| formula | symmetry | case | method | substitution energy E_sub [eV] |
|---|---|---|---|---|
| beta-Si3N4 | P63/m | S substituting for N (site 2 of 2), 1 in 24 | SevenNet-0 (machine-learned potential) | 3.32 |